Simulation summary

1. 4H-SiC, Ge_C, 4H polytype, hexagonal (h) C site, charge +2, 2 unpaired electrons: DFT-r2SCAN (remark: rough, as its electronic state depends on the k-points; the force constants are rough; sensitive to a small gap between the defect's levels) on-site force constant of Ge (softest direction) 16.6 eV/Å², on-site force constant of Ge (intermediate direction) 16.9 eV/Å², on-site force constant of Ge (stiffest direction) 24.1 eV/Å²